Computed values

[PBE0-D3(BJ)//ωB97X-D3(BJ)] the gas-phase ion-pair formation e⁻ + MoF5(NH2) → MoF5⁻ + NH2⁺ + e⁻ (remark: not checked against measurements): thermochemical threshold at 0 K = 10.04 eV
[rev-vdW-DF2] bilayer of PtSSe (S-Pt-Se from the bottom) on H-MoTe2 in AbA CaB stacking, sites lettered from the bottom, anions in capitals, strained to a common lattice (remark: not checked against measurements): ΔV (top vacuum − bottom vacuum) = 352.2 mV, frequency of the shearing vibration between rigid layers = 16.4 cm-1, out-of-plane rigid-layer mode frequency = 27.0 cm-1
[r2SCAN+rVV10] Ce-substituted Pbca Hf0.5Zr0.5O2 (antipolar orthorhombic), Ce/(all cations) = 6.25%, clamped to the polar phase's (001) plane at -3% biaxial strain, in its own lowest orientation, one quasi-random Hf15Zr15Ce2O64 cell (remark: not checked against measurements): shortest lattice parameter of the pseudocubic cell = 4.915 Å, middle pseudocubic lattice parameter = 5.112 Å, longest pseudocubic axis = 5.306 Å
[rev-vdW-DF2] SiH4 adsorbed on Mo(110) precovered with 6.2 Br per nm², 1.12 nm² cell (remark: an adsorbed state may be short-lived; it may split as it lands): smallest bond length between Si of the adsorbate and Mo of the surface = 2.48 Å, smallest bond length between H of the adsorbate and Mo of the surface = 1.81 Å, r_max(Si–H), adsorbate-internal bonds = 1.77 Å
[r2SCAN + Landauer transport] interstitial O at the asymmetric 35.4° grain boundary (1 -4 1)/(-11 -4 5) (Σ27) in fcc Rh, site ranked 1 of 146 from the most stable by a learned potential, 1.09 solute atoms per nm² (remark: this method missed its lab check on pure metals' clean boundaries): change in specific resistance relative to the clean grain boundary = -0.006 fΩ m², resistance-area product = 0.440 fΩ m², 1 − T̄ for electrons incident from the (1 -4 1) grain (T̄ = mean transmission probability) = 51.0 %, 1 − T̄ for electrons incident from the (-11 -4 5) grain (T̄ = mean transmission probability) = 50.7 %, areal Landauer conductance = 1.157 ×10¹⁵ S/m²
[r2SCAN] zinc-blende AlAs in F-43m, O on As's site next to interstitial H, charge 0, Cs symmetry, local vibrational mode: the 5th highest of 10 found about its light atoms (remark: further local modes may be missing): harmonic ¹⁶O → ¹⁸O isotope shift for the defect O atom = -12.3 cm-1
[PBEsol on r2SCAN geometries] Ir on Ta's site in amorphous Ta36Si14N50, mean over sites (remark: not checked against measurements; a learned potential made the glass; some hops differ from the host atom's; only 1 site gave a value; sites were chosen for an easy hop of the host's atom): energy gained on bringing a Ta vacancy from far away to a neighbouring site = -0.04 eV
[RPBE on r2SCAN+rVV10 geometries] Cu single atom + V_Se(top) in free-standing 1H-MoSe2 monolayer (remark: the same calculation in r2SCAN+rVV10 missed its lab check): E_b at the lowest-energy site, relative to the free atom (positive = bound) = 2.36 eV, transition-state energy relative to the isolated atom, for passage through the sheet = 1.31 eV, ΔE at the most stable site, relative to an adatom on the defect-free sheet = -1.68 eV, energy at the through-sheet saddle point with respect to an adatom on the defect-free sheet = 1.98 eV
[r2SCAN+rVV10] lone Ti atom on a substrate-free pristine 1T-PtSe2 single layer, where it lands, in a periodic sheet of 48 atoms: highest occupied level relative to vacuum on the atom side = -5.13 eV, LUMO energy relative to the vacuum level on the atom's side = -4.57 eV
[transition-state theory on optB88-vdW//r2SCAN+rVV10] clean tungsten (110) surface, reaction Hf(NMe2)4 → C8H23HfN4* + H* (by C-H scission; Hf(NMe2)4 = tetrakis(dimethylamido)hafnium) at a full inhibitor layer of butylphosphonic acid (bound by BuPO3H2 → PC4H10O3* + ½ H2; 5.4 per nm²), 1.48 nm² cell, gas at 10 Pa (remark: not checked against measurements; a structure isn't fully relaxed; from a constrained structure, not a true saddle; with estimated vibrations): log10 of the forward rate constant from the adsorbed state (s⁻¹) at 250 °C = -76.2
[ωB97M-V//r2SCAN+rVV10] NH2 adsorbed on chlorinated rutile TiO2(110), with 2.6 terminal Cl and 2.6 bridging Cl per nm², coverage 0.87 per nm², intact (remark: not checked against measurements; depends on the slab's thickness): E_slab+ads − E_slab − E_ads,free = -1.48 eV
[r2SCAN] cubic Y2O3 in Ia-3, Zr on Y's site, charge +1, on the Y site with 6 O at 2.25 to 2.33 Å, atom: O with 1 Zr at 2.11 Å and 3 Y at 2.32 to 2.39 Å, 2.1 Å from the defect: O Bader charge q (ground state) = -1.43 e, Bader charge difference Δq of O (defective minus pristine crystal) = 0.04 e
[RPBE] diffusion of the Co self-interstitial along the coincidence interface of B20 CoSi(001) with TiN(001), matched at 4:9 surface cells, rotated by 0°, TiN strained by -2.4% and -2.4% (remark: the same calculation in r2SCAN missed its lab check; an idealized interface; a path might leave an antisite behind; not relaxed in its magnetic state; the interface was relaxed in a higher electronic state): migration energy along [100] = 1.43 eV, migration energy along [010] = 1.43 eV, excess migration barrier over bulk for the easiest direction = 0.21 eV, migration barrier in the easiest direction minus the bulk's, plus the segregation energy = -4.01 eV
[rev-vdW-DF2] reaction of adsorbed H2O with adsorbed Cl to form adsorbed HCl and adsorbed OH on the Si-terminated (110) facet of Mo3Si (remark: this method missed its lab check): activation energy relative to the separately adsorbed reactants = 0.64 eV
[PBE0-D3(BJ)] gas-phase reaction SeCl(SMe) → SeCl + SMe (remark: not checked against measurements): bond dissociation enthalpy, ΔH_298 = 241.8 kJ mol⁻¹, reaction entropy at 298 K and 1 bar = 142 J/(mol K)
[HSE06] 4H-SiC, Ti-on-Si substitution paired with the C vacancy, 4H polytype, charge -1, spin 1/2, on the hexagonal site of C and the quasi-cubic site of Si, about Cs symmetry, nucleus: Si with 4 C at 1.85 to 1.89 Å, 3.12 Å from the atom with the most spin, mean of 2 alike (remark: the isotropic part lacks core polarization): ²⁹Si isotropic hyperfine coupling constant = -10.8 MHz, silicon-29 dipolar hyperfine coupling constant (A∥ − A_iso)/2 = 0.37 MHz